hexagonal ScRu$_3$B$_2$ (P6/mmm), at the lattice parameters of LuRu$_3$B$_2$ by GAM -> DOS near E$_F$ (about ±0.2 eV) 0.672 states/eV per atom
tetragonal WAl (P4/nmm), at the lattice parameters of WSi by r2SCAN -> DOS near E$_F$ (about ±0.2 eV) 0.428 states/eV per atom, average Fermi velocity 4.681 10⁵ m/s
tetragonal Mg$_2$Y$_3$Li (P4/mmm) by r2SCAN -> DOS near E$_F$ (about ±0.2 eV) 1.146 states/eV per atom
cubic Si$_3$Ge (Fm$\bar{3}$m), at the lattice parameters of Ga$_3$Ge by vdW-DF-cx (remark: doubtful: the k-mesh, or the interpolation on it, may be too coarse) -> DOS near E$_F$ (about ±0.2 eV) 0.490 states/eV per atom, average Fermi velocity 12.88 10⁵ m/s